compound	space group	system	method	remark	result	experimental value
Mg2ZnTe3	Cc	-	DFT (r2SCAN)	-	modulus of elasticity in shear 16 GPa; Young's modulus 43 GPa	-
TiV15O24	P1	-	r2SCAN+U	-	modulus of elasticity in shear 92 GPa; Young's modulus 243 GPa	-
GdZnGe	P63/mmc	(10-13) facet	DFT (r2SCAN)	-	surface energy σ 1.30 J/m2	-
IrCuAl2	P4/mmm	-	r2SCAN+rVV10	-	modulus of elasticity in shear 96 GPa; Young's modulus 247 GPa	-
Nb3Rh7	Cmmm	-	r2SCAN+rVV10	-	formation energy per atom -0.56 eV atom⁻¹	-
YPt2Zn3	P6/mmm	neutral Zn vacancy	DFT (r2SCAN)	-	vacancy-induced Δμ_tot 0.00 μ_B	-
DyAl3C3	P63/mmc	-	DFT (r2SCAN)	-	theoretical density 5.31 g/cm³; E_compound − E_competing phases -100 meV per atom	-
InGa2Te3	C2/m	-	r2SCAN+rVV10	-	bulk modulus K 22 GPa	-
Sn3Te2Se	P-3m1	-	HSE06 with spin-orbit coupling	-	calculated electronic band gap 0.10 eV	-
Ca3In2O6	Pmc21	-	hybrid DFT (HSE06)	-	cell volume per atom 13.3 Å³/atom	-
Mn5Sn3	P63/mcm	-	DFT (r2SCAN)	the magnetic order is undecided	site magnetic moment (max.) 3.93 μ_B; magnetisation μ_0M 0.92 T; magnitude of the spin polarization at the Fermi level 12 %; ferromagnetic stabilization energy relative to the lowest competing magnetic order -16 meV per magnetic atom	Mn5Sn3 (hexagonal NiIn type, P63/mmc): saturation moment per atom 0.769 μB
HfTiAs	I4/mmm	(001) surface	DFT (r2SCAN)	-	surface energy σ 2.08 J/m2	-